Simulation summary

At the DFT-LDA level, NbW [No. 141] (remark: doubtful: it includes the strain energy of another functional's geometry) shows a ΔE vs. Cmmm order of 0.104 meV atom⁻¹.
According to DFT (PBE), VW [No. 166] (remark: doubtful: it includes the strain energy of another functional's geometry) has a ΔE vs. Cmmm order of 0.588 meV atom⁻¹.
According to PW91, TiNb [No. 141] (remark: doubtful: it includes the strain energy of another functional's geometry) has a ΔE vs. Cmmm order of -0.044 meV atom⁻¹.
At the PET-OMat-S (machine-learned potential) level, W2TeO9 [No. 74] (Imma order with 44% unlike pairs) shows a ΔE vs. Cmmm order of -4.453 meV atom⁻¹.